Calculated properties

According to a collision-limit estimate on ωB97M-V//PBE0-D3(BJ), the gas-phase reaction WF5(SH) → WF5 + SH (remark: not checked against measurements) has a log10 of an upper bound on the high-pressure rate constant in s⁻¹ (200 °C) of -5.4, a log10 of an upper bound on the high-pressure rate constant in s⁻¹ (300 °C) of -1.3 and a log10 of an upper bound on the high-pressure rate constant in s⁻¹ (400 °C) of 1.6.

According to RPBE on r2SCAN+rVV10 geometries, a short-circuited Pt(001)/PbTiO3(001)/Pt(001) capacitor with a tetragonal P4mm film (17 cation-containing layers, PbO facing the electrodes, film at -3% equibiaxial strain, face-centred cubic Pt strained into registry with it, atomically abrupt, monodomain) (remark: not checked against measurements) has an out-of-plane electric field in the film (negative if it opposes the polarization) of -2.1 MV/cm.

At the transition-state theory on rev-vdW-DF2//r2SCAN+rVV10 (no better than guessing on published processes) level, the initial uptake of tricarbonyl(trimethylenemethane)ruthenium after the inhibitor 3-hexyne (100 Pa; a full layer wherever it stays) on MoO3 (amorphous, OH: 4.1 nm⁻², Mo native oxide model) vs SiO2 (amorphous, OH: 4.1 nm⁻²) (precursor partial pressure 10 Pa) (remark: this method missed its lab check on sticking probabilities; first steps on ideal surfaces, not a film's selectivity; one patch of a glass that a learned potential made; the limits are for a further step that takes 1 s or no time; the reference surface relaxed to a lower form; the slab has a lower form; this approach missed its lab check on selectivity; uptake on oxidised Mo is rough) shows a lower limit of log10 of the uptake rate on oxidised Mo over that on SiO2 (250 °C) of -0.1, a lower limit of log10 of the uptake rate on oxidised Mo over that on SiO2 (350 °C) of -2.0, a upper limit of log10 of the uptake rate on oxidised Mo over that on SiO2 (250 °C) of 4.0 and a upper limit of log10 of the uptake rate on oxidised Mo over that on SiO2 (350 °C) of 5.6.

According to r2SCAN+rVV10, Cl2 adsorbed on fluorinated monoclinic HfO2(001), with 7.6 bridging F per nm² (coverage 0.95 per nm², intact) (remark: one of several forms of this termination; the surface is metastable, as it has a lower form) has a deformation energy of the surface of 0.05 eV, a deformation energy of the adsorbate of 0.01 eV, an interaction energy of the deformed adsorbate and surface of -0.69 eV, a nonlocal dispersion term of the adsorption energy of -0.22 eV, a zero-point energy change on adsorption of 0.03 eV and a highest harmonic wavenumber of the adsorbate of 483 cm-1.

According to PBEsol + Landauer transport, Cu at the [1-10]-tilt Σ3 (112) coherent twin boundary in body-centered cubic Mo (taking the place of molybdenum atoms, 1.37 solute atoms per square nanometre) (remark: the same calculation in r2SCAN missed its lab check on pure metals' clean boundaries; may not be converged) has a specific resistance added to the clean boundary's of 0.047 fΩ m², a specific resistance of 0.695 fΩ m², a mean electron reflection probability of 46.3 % and a Landauer conductance per area of 0.6660 ×10¹⁵ S/m².

According to DFT-r2SCAN, slip on (10-10) with slip vector [0001] in InAs (P6_3mc, #186) (cut between adjacent atomic planes with a spacing of 2.49 Å) (remark: not checked against measurements; the true top may lie between two points) has a unstable stacking fault energy (relaxed only along the normal) of 1219 mJ/m², a fraction of the slip at the energy's maximum (relaxed only along the normal) of 0.27 and a greatest restoring stress (relaxed only along the normal) of 9.31 GPa.

According to PBE0-D3(BJ)/SMD//B3LYP-D4, the splitting by Cl⁻, with water as the solvent, of the Ti–N bond in the Ti(OH)3-NHTi(OH)3 cluster used to model the oxidised surface of a nitride of titanium (extra explicit waters: 3, etchant: 1 M, path: new group binds to the metal first) (remark: this method missed its lab check; includes the metal's uptake of water; the metal may hold too few waters; forms with a further bridge, which can be much lower, were left out) has a Gibbs energy of the reactant complex relative to the separated reactants (25 °C) of -17.9 kJ/mol, a Gibbs energy of the first transition state relative to the separated reactants (Ti-Cl forms, 25 °C) of 37.8 kJ/mol, a Gibbs energy of the first intermediate relative to the separated reactants (with the bond whole and a new group other than water on the metal, 25 °C) of 27.3 kJ/mol, a Gibbs energy of the second transition state relative to the separated reactants (2 H transfers, 25 °C) of 86.5 kJ/mol, a Gibbs energy of the second intermediate relative to the separated reactants (with the bond whole and a new group other than water on the metal, 25 °C) of -15.0 kJ/mol and a Gibbs energy of the third transition state relative to the separated reactants (Ti-N breaks, 25 °C) of 10.0 kJ/mol.

According to HSE06-D3(BJ)//r2SCAN+rVV10, the reaction Zr* + F* + C2H6(g) → Zr(C2H5)* + HF(g) at a top Zr atom (originally bonded to already come out onto the surface, 6.4 Å from its site, and has 6 F) on fluorinated m-ZrO2(-111) with 18.0 F/nm² (for a reconstructed variant of the surface, lateral cell area 1.33 nm²) (remark: not checked against measurements; includes a rearrangement of the surface; the surface has many rebuilt forms, and lower ones may exist; the surface is metastable, as it has a lower form) has a reaction energy of the ligand's uptake of 2.42 eV.